{"compound": "one In atom on free-standing monolayer 1H-MoTe2 with one Mo vacancy", "method": "rev-vdW-DF2 on r2SCAN+rVV10 geometries", "remark": "the same calculation in r2SCAN+rVV10 missed its lab check", "binding energy (at its deepest site, against the free atom, positive if bound) [eV]": 3.06, "energy relative to the free atom (at the transition state for passing through) [eV]": -1.72, "energy relative to an adatom on the pristine sheet (at its deepest site) [eV]": -1.90, "energy relative to an adatom on the pristine sheet (at the transition state for passing through) [eV]": -0.56}
{"compound": "Cu", "space_group": "Fm-3m", "system": "B_i–F_Cu defect pair, 108 atoms in the defect-free supercell", "method": "r2SCAN", "remark": "not checked against measurements; the lone B has another site of nearly the same energy; the interaction reaches far, so further shells and periodic images may matter", "binding energy (of the most stable configuration found, positive if they attract) [eV]": 0.991}